MnFeCo6 [Amm2]; r2SCAN; density: 8.49 g/cm³; energy above competing phases: 10 meV/atom; cohesive energy: 4.64 eV/atom; states at Fermi level: 0.70 per eV per atom
Al2CS [Pna21]; r2SCAN; density: 2.68 g/cm³; energy above competing phases: -32 meV/atom; cohesive energy: 5.17 eV/atom
lanthanum boride LaB6 [Pm-3m]; r2SCAN; density: 4.72 g/cm³; energy above competing phases: -183 meV/atom; cohesive energy: 6.50 eV/atom; states at Fermi level: 0.11 per eV per atom; vs experiment: density = 4.76 g/cm³ (cubic, 298 K), cohesive energy = 6.249 eV per atom (atomisation enthalpy at 298 K, laser-induced fluorescence)
cesium phosphide Cs3P2 [C2/c]; r2SCAN+rVV10; density: 4.10 g/cm³; energy above competing phases: -1 meV/atom; cohesive energy: 2.41 eV/atom; states at Fermi level: 0.41 per eV per atom
Cu2HgSiSe3S [Cm]; r2SCAN; density: 5.99 g/cm³; energy above competing phases: 11 meV/atom; cohesive energy: 3.32 eV/atom
CuAlP2S6 [R3]; r2SCAN; density: 2.76 g/cm³; energy above competing phases: 5 meV/atom; cohesive energy: 3.73 eV/atom
ScFe6Sn6 [P6/mmm]; r2SCAN; density: 8.16 g/cm³; energy above competing phases: 51 meV/atom; cohesive energy: 4.03 eV/atom; states at Fermi level: 0.45 per eV per atom
In3Se4 [R-3m]; PBEsol; density: 6.29 g/cm³; energy above competing phases: -8 meV/atom; states at Fermi level: 0.15 per eV per atom